DFT (PBEsol) run on Tl2MnSnTe4 in I-42m, neutral Te-on-Sn antisite, 32-atom cell, from the pure elements (remark: not the ground state) finished: E_f = 1.3 eV